DFT results

Calculations on tetragonal Cl4Cu2Pd (I4/m) with DFT (r2SCAN) yield a basal-plane hole effective mass of 6.7 mₑ and a hole effective mass along [001] of 7.6 mₑ. Calculations on orthorhombic In2La5 (Ibam) with DFT (r2SCAN) yield a V/N of 33.7 Å³/atom. Calculations on tetragonal Ca2Ni3P4 (P-4m2) with DFT (r2SCAN) yield an E_f of -0.91 eV/atom. With r²SCAN+rVV10, we obtain for tetragonal Br2ClRbSn (I4/mcm) a basal-plane hole effective mass of 0.14 mₑ and a hole effective mass along [001] of 0.13 mₑ. With DFT (r2SCAN), we obtain for hexagonal InIrZr (P-62m) a ρλ product along the least favorable axis of 47.6 ×10⁻¹⁶ Ω m² and a spin polarization of the current of 15 %. Calculations on YUF6 (Fm-3m) with r²SCAN+U yield an electron effective mass mn* (density of states) of 0.41 mₑ, a conduction band effective density of states Nc at 300 K of 6.5e+18 cm^-3, a splitting between the lowest CB and the next like-spin CB of 1.24 eV, a spin splitting between the conduction band edges of 0.12 eV, a density-of-states mass md* for holes of 46 mₑ and a Nv at 300 K of 7.8e+21 cm^-3. With DFT (r2SCAN), we obtain for Pt (Im-3m) a 5d-projected local density of states at the Fermi level per eV per platinum atom of 0.78. Calculations on monoclinic IrLa4Sn2 (C2/m) with DFT (r2SCAN) yield an incompressibility of 55 GPa.